DFT results

Calculations on the (011) surface of orthorhombic PtSi in Pnma with RPBE yield a H adsorption energy (RPBE) of -0.61 eV, an O adsorption energy (RPBE) of -0.25 eV and a DFT-RPBE ΔΔE_ads(H − O) of -0.36 eV.
Calculations on Ge3Te4 in R-3m with optB88-vdW yield a formation enthalpy of -0.05 eV per atom.
With r2SCAN meta-GGA, we obtain for Sc3GeTe2 in Fddd an atomic volume of 24.1 Å3/atom.
With r2SCAN meta-GGA, we obtain for a Ni12Er2Ge7(10-10) slab in P-6 (ISPIN = 1) a surface energy per unit area of 1.48 J m⁻².
Calculations on CrTiB4 in P6/mmm with r2SCAN meta-GGA yield a theoretical density of 4.85 g/cm3, an energy relative to the most stable decomposition products of 14 meV atom⁻¹, a cohesive energy per atom of 6.21 eV per atom and a total density of states (TDOS) at EF of 0.29 per eV per atom.
Calculations on a VTiO3(0001) slab in R-3 (slab: large) with r2SCAN meta-GGA yield a ΔE_H* (r2SCAN) of -0.39 eV, a ΔE_N* (r2SCAN) of -0.28 eV and a hydrogen adsorption energy minus nitrogen adsorption energy with the r2SCAN meta-GGA functional of -0.109 eV.
With r2SCAN meta-GGA, we obtain for a Pt5La(11-22) slab in P6/mmm a work function Φ of 4.55 eV.
Calculations on MoYN2 in P2/c with r2SCAN meta-GGA yield an atomic volume of 12.1 Å3/atom.